Calculated properties

zinc-blende InP (F-43m), Au substituting for In, 1 in 16
functional: r2SCAN
lattice constant a: 5.885 Å
mean distance from the doped site to its 4 nearest neighbours: 2.430 Å
change in volume per atom: -1.112 %

Ti3Nb2C4 (C2/m), N_{C} (next to 1 Nb and 5 Ti), 1 out of 12
functional: r2SCAN
lattice constant a: 10.21 Å
lattice constant b: 3.099 Å
lattice constant c: 7.545 Å
mean distance from the doped site to its 6 nearest neighbours: 2.160 Å
change in volume per atom: -0.673 %

ScPdGa (P-6m2)
functional: r2SCAN
lattice constant a: 4.367 Å
lattice constant c: 3.154 Å
density: 7.049 g/cm³
mean distance to the nearest neighbour: 2.672 Å
shortest distance between two atoms: 2.521 Å

ZnSiO3 (zinc metasilicate) (R3c)
functional: HSE06
lattice constant a: 4.840 Å
lattice constant c: 12.35 Å
density: 5.624 g/cm³
mean distance to the nearest neighbour: 1.815 Å
mean distance from Si to its 6 nearest neighbours: 1.801 Å
lab value: ZnSiO3 (ilmenite, R-3): density = 5.253 g/cm³ (X-ray density, powder X-ray diffraction)

TaNbAu4 (Cmmm)
functional: r2SCAN
lattice constant a: 4.653 Å
lattice constant b: 8.062 Å
lattice constant c: 2.744 Å
density: 17.13 g/cm³
mean distance to the nearest neighbour: 2.706 Å
mean distance from Nb to its 14 nearest neighbours: 2.979 Å

K2BeGeCl6 (R3)
functional: PBEsol
lattice constant a: 7.010 Å
density: 2.104 g/cm³
mean distance to the nearest neighbour: 2.339 Å
mean distance from K to its 6 nearest neighbours: 3.149 Å

ScRu4Sn3 (I4/mmm)
functional: r2SCAN
lattice constant a: 4.513 Å
lattice constant c: 12.76 Å
density: 10.29 g/cm³
mean distance to the nearest neighbour: 2.733 Å
shortest distance between two atoms: 2.714 Å

GeC (germanium carbide) (P3m1), Ga_{Ge} (site 5 of 5), 1 out of 15
functional: r2SCAN
lattice constant a: 3.231 Å
lattice constant c: 13.24 Å
change in volume per atom: 0.325 %

wurtzite indium arsenide (P63mc), Cd_{In}, 1 out of 18
functional: r2SCAN
lattice constant a: 4.306 Å
lattice constant c: 7.080 Å
mean distance from the doped site to its 4 nearest neighbours: 2.636 Å
change in volume per atom: -0.179 %

Ir7Cu (Fm-3m), Li_{Cu}, 1 out of 4
functional: r2SCAN
lattice constant a: 7.642 Å
mean distance from the doped site to its 12 nearest neighbours: 2.691 Å
change in volume per atom: -0.246 %

In4Ga2P5As (Cm)
functional: r2SCAN
lattice constant a: 13.53 Å
lattice constant b: 4.081 Å
lattice constant c: 11.63 Å

Mg2Fe3P (R-3m), Zn_{Fe}, 1 out of 12
functional: r2SCAN
remark: not the ground state
lattice constant a: 4.980 Å
lattice constant c: 11.51 Å
mean distance from the doped site to its 12 nearest neighbours: 2.710 Å
change in volume per atom: 2.592 %

Hg3BiI3 (Pm)
functional: r2SCAN
lattice constant a: 7.510 Å
lattice constant b: 5.138 Å
lattice constant c: 7.574 Å
density: 6.927 g/cm³
mean distance to the nearest neighbour: 2.852 Å
β of the conventional cell: 102.2 °

CoPtNi2 (P4mm)
functional: PBEsol
lattice constant a: 2.602 Å
lattice constant c: 6.930 Å
density: 13.14 g/cm³
mean distance to the nearest neighbour: 2.483 Å
shortest distance between two atoms: 2.435 Å

Zr4AuC2As (P-6m2), Mo_{Zr} (site 2 of 2), 1 out of 16
functional: r2SCAN
lattice constant a: 3.405 Å
lattice constant c: 13.18 Å
mean distance from the doped site to its 3 nearest neighbours: 2.155 Å
change in volume per atom: -1.260 %

rhombohedral bismuth ferrite (R3c), Mn_{Bi}, 1 out of 6
functional: r2SCAN
lattice constant a: 5.493 Å
lattice constant c: 13.82 Å
mean distance from the doped site to its 6 nearest neighbours: 2.110 Å
change in volume per atom: -3.313 %